Simulation summary

| Formula | Symmetry | System | Method | Remark | Result |
|---|---|---|---|---|---|
| wurtzite-stannite SnZnCu2S4 | - | substitutional Ag impurity at the Zn site, 1 out of 4 | r2SCAN | - | substitution energy E_sub 1.62 eV |
| In2AlNP2 | Imm2 | (010) surface, 9.8 Å film | HSEsol | doubtful: it includes the strain energy of another functional's geometry | specific surface energy 0.90 J/m² |
| Ta8Mo | I4/mmm | (100) surface, 14.7 Å film | HSE06 | - | DOS near E_F (about ±0.2 eV) 0.679 states/eV per atom |
| cubic BiFr3 (110) | Fm-3m, No. 225 | 6.6-Å-thick slab | BEEF-vdW | doubtful: it includes the strain energy of another functional's geometry | specific surface energy 0.09 J/m² |
| CaVB4 | P6/mmm | (11-20) surface, 7.6 Å film | r2SCAN | - | work function Φ 3.38 eV |
| monoclinic SnSeTe | C2/m, No. 12 | - | HSE12s+SOC | - | computed bandgap 0.00 eV |
| monoclinic MoYN3 (001) | C2/c, No. 15 | 8.6-Å-thick slab | PBEsol | - | VBM depth below vacuum 5.74 eV |
| Y3C2 | R-3m | (11-20) surface, 7.2 Å film | r2SCAN+SOC | - | specific surface energy 1.47 J/m² |